First-principles data

reaction Ru(C2H4)Cp(CO)2* → RuCp(CO)2* + C2H4* on Ru(10-15) by harmonic transition-state theory on optB88-vdW//rev-vdW-DF2 (remark: the same calculation in rev-vdW-DF2 missed its lab check on barriers; the saddle is mainly another motion than the bond's breaking) => log10 kf(200 °C) in s⁻¹ 12.5, log10 kf(300 °C) in s⁻¹ 12.6, log10 kf(400 °C) in s⁻¹ 12.7, log10 of the backward rate constant in site⁻¹ s⁻¹ at 300 °C and unit coverages 3.0
surface reaction CH3C(CH2)N(ads) + O(ads) → CH3C(CH)N(ads) + OH(ads) on Mo(110) by harmonic transition-state theory on optB88-vdW//rev-vdW-DF2 (remark: the same calculation in rev-vdW-DF2 missed its lab check on barriers) => log10(kf/s⁻¹) at 200 °C, per site at unit coverages 0.0, log10(kf/s⁻¹) at 300 °C, per site at unit coverages 2.3, log10(kf/s⁻¹) at 400 °C, per site at unit coverages 3.9, log10 of the backward rate constant in site⁻¹ s⁻¹ at 300 °C and unit coverages 8.1